r2SCAN run on monoclinic AlPO4 (P2_1, monoclinic) finished: net spin moment = 0.00 μB per atom